{"compound": "zinc blende mercury selenide", "space_group": "F-43m", "system": "(111) plane strained biaxially by -3%, remaining dimensions unchanged", "method": "DFT-r2SCAN", "E_strain [meV per atom]": 20.38, "half-trace of the in-plane stress tensor (compression negative) [GPa]": -3.848}
{"compound": "orthorhombic AlGaNAs", "space_group": "P2221", "system": "biaxially strained by -1% in the (010) plane", "method": "DFT-r2SCAN", "E_strain [meV per atom]": 1.684, "half-trace of the in-plane stress tensor (compression negative) [GPa]": -1.605}
{"compound": "SrCaGe2Se4", "space_group": "P2/m", "system": "-1.2% biaxial strain in the (001) plane", "method": "WC", "E_strain [meV per atom]": 1.965, "half-trace of the in-plane stress tensor (compression negative) [GPa]": -1.029}
{"compound": "MgCu2SiS4", "space_group": "Pmn21", "system": "-3.6% biaxial strain in the (010) plane", "method": "DFT-PBEsol", "E_strain [meV per atom]": 19.05, "half-trace of the in-plane stress tensor (compression negative) [GPa]": -4.486}
{"compound": "tetragonal KRb2CsH4", "space_group": "P4/mmm", "system": "biaxially strained by -3% in the (001) plane", "method": "DFT-PBEsol", "E_strain [meV per atom]": 5.144, "half-trace of the in-plane stress tensor (compression negative) [GPa]": -1.113}
{"compound": "cubic GaRbH4", "space_group": "F-43m", "system": "biaxially strained by -0.5% in the (111) plane", "method": "DFT-PBEsol", "E_strain [meV per atom]": 0.050, "half-trace of the in-plane stress tensor (compression negative) [GPa]": -0.095}
{"compound": "monoclinic Sn5GeSi4C2", "space_group": "Cm", "system": "biaxially strained by -2% in the (001) plane", "method": "DFT-PBEsol", "E_strain [meV per atom]": 9.879, "half-trace of the in-plane stress tensor (compression negative) [GPa]": -3.826}
{"compound": "tetragonal Ga3PAs2", "space_group": "I-4m2", "system": "biaxially strained by +1.2% in the (001) plane", "method": "vdW-DF-cx", "E_strain [meV per atom]": 2.364, "half-trace of the in-plane stress tensor (compression negative) [GPa]": 1.324}
{"compound": "GeSiC2", "space_group": "P-6m2", "system": "+1% uniaxial strain along [1-100]", "method": "r2SCAN+rVV10", "E_strain [meV per atom]": 2.066, "σ (uniaxial, tension positive) [GPa]": 4.436}
{"compound": "trigonal IrLiTe2", "space_group": "P-3m1", "system": "shear strain of +6.75% between the [11-20] and [1-100] directions", "method": "B1WC", "E_strain [meV per atom]": 17.22, "shearing stress [GPa]": 3.844}
{"compound": "orthorhombic Sr2OIBr", "space_group": "Ima2", "system": "biaxially strained by +0.75% in the (100) plane", "method": "r2SCAN+SOC", "E_strain [meV per atom]": 0.421, "half-trace of the in-plane stress tensor (compression negative) [GPa]": 0.289}
{"compound": "alpha-lithium oxide", "system": "biaxially strained by -1.5% in the (110) plane", "method": "DFT-PBEsol", "E_strain [meV per atom]": 2.805, "half-trace of the in-plane stress tensor (compression negative) [GPa]": -3.137}
{"compound": "tetragonal AcSBr", "space_group": "P4/nmm", "system": "under uniaxial strain of +2.4% in the [001] direction", "method": "r2SCAN+SOC", "E_strain [meV per atom]": 4.306, "σ (uniaxial, tension positive) [GPa]": 1.779}
{"compound": "monoclinic ordered MgBr0.5I1.5", "space_group": "Pm", "system": "uniaxial strain ∥ [010]: +3%, transverse dimensions constant", "method": "rVV10", "E_strain [meV per atom]": 4.038, "σ (uniaxial, tension positive) [GPa]": 1.288}
{"compound": "pyrite-type cadmium peroxide", "system": "biaxially strained by -2.4% in the (110) plane", "method": "PET-OMAD-S (machine-learned potential)", "E_strain [meV per atom]": 7.030, "half-trace of the in-plane stress tensor (compression negative) [GPa]": -3.714}
{"compound": "Mg3ZnO4", "space_group": "Pmmm", "system": "-2.4% biaxial strain in the (001) plane", "method": "DFT-r2SCAN", "E_strain [meV per atom]": 14.06, "half-trace of the in-plane stress tensor (compression negative) [GPa]": -10.06}